Simulation summary

DFT (PBEsol) predicts that the (110) surface of MoB4 (molybdenum boride) in Immm (12.6 Å film) has a work function φ of 5.15 eV.
rev-vdW-DF2 predicts that an atomically thin sheet of NbSe2 (niobium selenide) in P6_3/mmc (2 layers) (remark: doubtful) has a work function φ of 5.75 eV.